Calculated properties

[r²SCAN] Zr2WAl (P4/mmm): average volume per atom = 19 Å^3/atom
[r²SCAN+rVV10] Ti6NiAl (Pm-3), +0.5% biaxial strain in the (001) plane: average volume per atom = 16 Å^3/atom